At the PBEsol at r2SCAN's lattice level, the complex formed by a P vacancy and substitutional N on the P site in GaP (charge state +3, Cs symmetry) shows a minimum N-Ga bond distance at the defect in the 64-site cell with one k-point of 1.951 Å.